crystal; space group; lab value; functional; E_form [eV/atom]
CePt; Pm-3m; CePt (Cmcm): formation enthalpy -207.6 kJ/mol (298 K, high temperature calorimetry); PBE; -0.94